Simulation summary

- BaOs4B4 (space group P4_2/n, tetragonal): BEEF-vdW formation energy -0.14 eV per atom
- Pb3BiAuS5 (space group Cm, monoclinic): HSE06 with spin-orbit coupling share of the conduction edge's spins on one axis in HSE06 77 %, spin splitting at the conduction edge in HSE06 23 meV, band gap with spin-orbit coupling in HSE06 0.98 eV, share of the valence edge's spins on one axis in HSE06 68 %, spin splitting at the valence edge in HSE06 22 meV, linear coefficient of the valence edge's spin splitting in HSE06 0.19 eV Å
- BaGa2H (space group P3m1, trigonal): r²SCAN largest atomic moment 0.16 μB, magnetisation 0.00 T, size of the spin polarisation at Fermi level 0.00 %, lead of parallel spins over the best other order -34 meV per magnetic atom
- HfTa4Fe6Sb5 (space group I-4): r²SCAN bulk modulus 178 GPa